Nb2Cd3P4 (P-43m, no. 215) | DFT (r2SCAN) | volume 22.1 Å^3/atom
SrVN2 (P21/c) | SevenNet-l3i5 (machine-learned potential) | volume 15.3 Å^3/atom
HfTaC2 (P4/mmm, no. 123) | DFT-PBEsol | volume 11.5 Å^3/atom
Ti2Pt2SnPb (P-4m2, no. 115) | MACE-MPA-0 (machine-learned potential) | volume 20.7 Å^3/atom
YTh3 (Pm-3m) | PET-MAD-S 1.6 (machine-learned potential) | volume 31.8 Å^3/atom
SrAl2Si2 (P-3m1, no. 164) | PET-OMAD-S (machine-learned potential) | volume 22.1 Å^3/atom
2H-SnS2 (P-3m1) | PBE+D3(BJ) | volume 22.5 Å^3/atom
L12 AgAu3 | r²SCAN+rVV10 | volume 17.1 Å^3/atom